{"compound": "orthorhombic AgAuSn8", "space_group": "C222", "method": "DFT-PBEsol", "mean density of states in a window of roughly ±0.2 eV centred on EF [states/eV per atom]": 0.462}
{"compound": "PdTaNbS6", "system": "isolated sheet", "method": "DFT-PBE", "mean density of states in a window of roughly ±0.2 eV centred on EF [states/eV per atom]": 0.161}
{"compound": "Ba2BiNbO6", "space_group": "P4/mmm", "method": "revTPSS", "mean density of states in a window of roughly ±0.2 eV centred on EF [states/eV per atom]": 0.119}
{"compound": "MnCoPt3Ni3", "space_group": "P-4m2", "system": "-2.25% biaxial strain in the (001) plane", "method": "DFT (LDA)", "mean density of states in a window of roughly ±0.2 eV centred on EF [states/eV per atom]": 1.414, "spin polarization P close to the Fermi level [%]": 44.18, "largest local magnetic moment (spin contribution) [Bohr magnetons]": 2.724, "energy difference ΔE with respect to the unstrained lattice [meV per atom]": 13.69, "mean in-plane stress σ∥ (positive = tensile) [GPa]": -8.569}
{"compound": "orthorhombic Mn2NiMgAl4", "space_group": "Pmmm", "method": "DFT-r2SCAN", "mean density of states in a window of roughly ±0.2 eV centred on EF [states/eV per atom]": 0.414, "spin polarization P close to the Fermi level [%]": -2.19, "largest local magnetic moment (spin contribution) [Bohr magnetons]": 3.170}
{"compound": "tetragonal NbCo2Al", "space_group": "P4/mmm", "system": "lattice fixed to that of MoCo2Al", "method": "BLYP", "mean density of states in a window of roughly ±0.2 eV centred on EF [states/eV per atom]": 0.672, "average Fermi velocity [10⁵ m/s]": 4.232}
{"compound": "orthorhombic Ti2TaVSi4", "space_group": "Pmmm", "system": "[100] axis strained uniaxially by -1.2%", "method": "DFT-PBE", "mean density of states in a window of roughly ±0.2 eV centred on EF [states/eV per atom]": 0.574}
{"compound": "murashkoite (iron(III) phosphide)", "system": "[010], [001] shear strain component = +2.25%", "method": "DFT-PBEsol", "remark": "doubtful", "mean density of states in a window of roughly ±0.2 eV centred on EF [states/eV per atom]": 0.269}
{"compound": "Ta2NbN3", "space_group": "Cm", "system": "+2% biaxial strain in the (001) plane", "method": "rev-vdW-DF2", "remark": "doubtful", "mean density of states in a window of roughly ±0.2 eV centred on EF [states/eV per atom]": 0.054}
{"compound": "HfNbSe4", "system": "isolated sheet", "method": "DFT-r2SCAN", "remark": "doubtful", "mean density of states in a window of roughly ±0.2 eV centred on EF [states/eV per atom]": 0.382}
{"compound": "trigonal Pb3C2Ge", "space_group": "P3m1", "system": "+0.75% equibiaxial strain in (0001)", "method": "WC", "mean density of states in a window of roughly ±0.2 eV centred on EF [states/eV per atom]": 0.240}
{"compound": "Fe3Si", "space_group": "Fm-3m", "method": "DFT-PBEsol", "mean density of states in a window of roughly ±0.2 eV centred on EF [states/eV per atom]": 0.828, "average Fermi velocity [10⁵ m/s]": 2.210, "spin polarization P close to the Fermi level [%]": 3.68, "largest local magnetic moment (spin contribution) [Bohr magnetons]": 2.451, "measured": "ordered moment = 2.3 μB (D03, for Fe, B site, approximate, neutron diffraction)"}
{"compound": "monoclinic Bi2CuSn", "space_group": "Pm", "system": "lattice fixed to that of In2CuSn", "method": "DFT (LDA)", "mean density of states in a window of roughly ±0.2 eV centred on EF [states/eV per atom]": 0.514}
{"compound": "B1 lanthanum monosulphide", "method": "PBEsol+SOC", "mean density of states in a window of roughly ±0.2 eV centred on EF [states/eV per atom]": 0.591, "average Fermi velocity [10⁵ m/s]": 6.737}
{"compound": "tetragonal NaHgAs", "space_group": "P4/nmm", "method": "RPBE", "mean density of states in a window of roughly ±0.2 eV centred on EF [states/eV per atom]": 0.143}
{"compound": "NbMo3As4", "space_group": "Pm", "system": "+0.5% biaxial strain in the (001) plane", "method": "DFT-PBEsol", "mean density of states in a window of roughly ±0.2 eV centred on EF [states/eV per atom]": 0.580, "energy difference ΔE with respect to the unstrained lattice [meV per atom]": 0.484, "mean in-plane stress σ∥ (positive = tensile) [GPa]": 1.018}
{"compound": "Co2NiSi6", "space_group": "P-3m1", "system": "at 8 GPa", "method": "DFT-PBEsol", "mean density of states in a window of roughly ±0.2 eV centred on EF [states/eV per atom]": 0.208}
{"compound": "tetragonal BaFe2P2", "space_group": "I4/mmm", "system": "under 10 GPa", "method": "rev-vdW-DF2", "mean density of states in a window of roughly ±0.2 eV centred on EF [states/eV per atom]": 0.479}
{"compound": "cubic trinickel aluminide", "space_group": "Fm-3m", "system": "under 12 GPa", "method": "LAK", "mean density of states in a window of roughly ±0.2 eV centred on EF [states/eV per atom]": 0.669, "average Fermi velocity [10⁵ m/s]": 3.166}
{"compound": "Sn3SiGe4", "space_group": "Cm", "system": "-1.5% uniaxial strain along [010]", "method": "DFT-PBEsol", "mean density of states in a window of roughly ±0.2 eV centred on EF [states/eV per atom]": 0.122, "energy difference ΔE with respect to the unstrained lattice [meV per atom]": 1.440, "applied uniaxial stress (σ > 0 for tension) [GPa]": -1.058}
{"compound": "hexagonal CdSiN2", "space_group": "P-6m2", "method": "PBE+D3(BJ)", "mean density of states in a window of roughly ±0.2 eV centred on EF [states/eV per atom]": 0.468, "average Fermi velocity [10⁵ m/s]": 3.966}
{"compound": "tetragonal dimanganese antimonide", "space_group": "P4/nmm", "system": "[001], [110] shear strain component = +2.25%", "method": "DFT-PBE", "remark": "not the ground state", "mean density of states in a window of roughly ±0.2 eV centred on EF [states/eV per atom]": 0.898, "spin polarization P close to the Fermi level [%]": -17.50, "largest local magnetic moment (spin contribution) [Bohr magnetons]": 2.894, "measured": "unstrained Mn2Sb (P4/nmm): ordered moment = 3.9 μB (for Mn, site II, neutron diffraction)"}
{"compound": "TaTiSi2", "space_group": "Cmmm", "system": "+0.8% biaxial strain in the (010) plane", "method": "DFT-PBEsol", "mean density of states in a window of roughly ±0.2 eV centred on EF [states/eV per atom]": 0.516}
{"compound": "hcp Ag", "space_group": "P63/mmc", "system": "-3.6% biaxial strain in the (0001) plane", "method": "PBE+D3(BJ)", "mean density of states in a window of roughly ±0.2 eV centred on EF [states/eV per atom]": 0.277, "average Fermi velocity [10⁵ m/s]": 13.72, "mean in-plane stress σ∥ (positive = tensile) [GPa]": -9.632}
{"compound": "InBSb2", "space_group": "P-4m2", "system": "+1.5% uniaxial strain along [001]", "method": "DFT-PBE", "remark": "doubtful", "mean density of states in a window of roughly ±0.2 eV centred on EF [states/eV per atom]": 0.110}
{"compound": "orthorhombic TiNiGePb", "space_group": "Pmn21", "method": "DFT-PBEsol", "mean density of states in a window of roughly ±0.2 eV centred on EF [states/eV per atom]": 0.435}
{"compound": "Sr2HfRuO6", "space_group": "P4/mmm", "method": "rVV10", "mean density of states in a window of roughly ±0.2 eV centred on EF [states/eV per atom]": 0.240, "largest local magnetic moment (spin contribution) [Bohr magnetons]": 1.120}
{"compound": "TlInBi2", "space_group": "P4/mmm", "method": "DFT-PBEsol", "remark": "doubtful: the k-mesh, or the interpolation on it, may be too coarse", "mean density of states in a window of roughly ±0.2 eV centred on EF [states/eV per atom]": 0.501, "average Fermi velocity [10⁵ m/s]": 6.503}
{"compound": "fluorite-type lutetium dihydride", "space_group": "Fm-3m", "system": "+1% equibiaxial strain in (111)", "method": "DFT-PBE", "mean density of states in a window of roughly ±0.2 eV centred on EF [states/eV per atom]": 0.194, "average Fermi velocity [10⁵ m/s]": 7.169, "energy difference ΔE with respect to the unstrained lattice [meV per atom]": 1.479, "mean in-plane stress σ∥ (positive = tensile) [GPa]": 2.166}
{"compound": "PbGe2SnTe5", "space_group": "P3m1", "system": "at 1 GPa", "method": "WC", "remark": "doubtful", "mean density of states in a window of roughly ±0.2 eV centred on EF [states/eV per atom]": 0.493}
{"compound": "orthorhombic ordered HgS0.5Te0.5", "space_group": "Pmmn", "method": "DFT (LDA)", "mean density of states in a window of roughly ±0.2 eV centred on EF [states/eV per atom]": 0.407}
{"compound": "tetragonal ordered Ga0.5In0.5As", "space_group": "P4/mmm", "method": "DFT-PBE", "mean density of states in a window of roughly ±0.2 eV centred on EF [states/eV per atom]": 0.403, "average Fermi velocity [10⁵ m/s]": 8.434}